DFT results

Compound; Case; Method; Remark; Result
amorphous In-Zn oxide (In:Zn = 1:5); "Zn atom (bonded to 3 O and 1 H; to 4 O without the defect; 1.98 Å from the defect) at an O vacancy holding two H (charge +2; as one H on metal and a hydroxyl; the missing O was bonded to 1 In and 3 Zn; nearest metals Zn at 1.9 Å, Zn at 2.2 Å, In at 2.3 Å, Zn at 2.8 Å and Zn at 3.1 Å)"; HSE06 on r2SCAN geometries; "such values missed their lab check; a learned potential made the glass"; zinc-67 quadrupolar coupling C_Q 37.6 MHz
V_O defect in the interface region of a-Al2O3 on a-InGaZnO4; 4.2 Å into the amorphous Al2O3 from interface 2, at a site bonded to 3 Al; TASK; "one site in one model; shallow levels aren't counted; a lower structure may be missing"; Fermi-level-independent charge state in the band gap of amorphous InGaZnO4 2 e